Computed values

RPBE run on atomic F adsorbed on bare cubic TaN(100), distorted, 0.65 adsorbates per nm² (remark: distant slab atoms move, so it may depend on the cell's size; the thin slab distorts; the surface is metastable, as it has a lower form) finished: shortest adsorbate–surface F–Ta distance = 1.94 Å